Simulation summary

ThCr2Si2 (I4/mmm) by r²SCAN => E_f -0.6 eV/atom